Calculated properties

| crystal | system | method | net spin on all the Fe atoms [electrons] | net spin on all the O atoms [electrons] | net spin on all the Ti atoms [electrons] |
|---|---|---|---|---|---|
| anatase (titania) | Ti-site Fe (FeTi), 0 charge state, S = 2, approximate D2d symmetry | r²SCAN on HSE06 geometries | 3.39 | 0.49 | 0.12 |